Q: What does LDA give for Pb2Si2CGe3 (Cm)?
A: The volume per atom is 21.5 Å3/atom.